Computed values

HfZr2Se4 (space group C2/m); r2SCAN; D(E$_{F}$) 0.38 per eV per atom
Ti$_{5}$Sn$_{2}$As$_{2}$ (space group Cmce, No. 64); r2SCAN; Re ε$_{r}$ at 633 nm wavelength 3.1; imaginary part of the dielectric constant at a wavelength of 633 nm 16
Ru$_{2}$GeP (space group P2$_{1}$/c, No. 14); r2SCAN; imaginary dielectric function ε$_{2}$ (interband only) at 3 eV 19; imaginary dielectric function ε$_{2}$ (interband only) at 5 eV 13
MnVO$_{4}$ (space group Pc, No. 7); r2SCAN+U; average manganese spin moment with its induced spin polarisation included 4 Bohr magnetons